r2SCAN predicts that NbAu2 on 3C-SiC(001) has an interface energy E_int of 1.89 J/m^2.